Calculated properties

With DFT (PBEsol), we obtain for GaAlSc2N4 (Cm, No. 8) a cell volume per atom of 10.1 A^3/atom.
With AM05, we obtain for NiPd2RuGe2 (P-4m2, No. 115) (+1% biaxial strain in the (001) plane, other dimensions held) an electronic density of states near the Fermi level (within about 0.2 eV) of 0.772 states/eV per atom.
Calculations on ZrMoN2 (R-3m) with DFT (PBE) yield a cell volume per atom of 11.1 A^3/atom.
With RPBE, we obtain for TiZrMn2O6 (R3, No. 146) (+1.2% biaxial strain in the (0001) plane) (remark: not the ground state) a computed bandgap energy of 0.44 eV.